DFT results

DFT-r2SCAN run on HfPtS2Se2 in P-3m1, substitutional Br impurity at the Se site, 1/8 substitution (remark: doubtful) finished: total spin magnetic moment of the cell = 0.993 Bohr magnetons
MACE-MPA-0 (machine-learned potential) run on Ti3Ni in P6_3/mmc finished: mean atomic volume = 15.0 Å³/atom
DFT-r2SCAN run on InGa3AsSb3 in R3m, (11-20) slab, 8.6 Å thick finished: electron affinity = 3.87 eV
HISS run on Sr3In4Al2 in C2/m, (010) slab, 7.3 Å thick finished: calculated Eg = 0.00 eV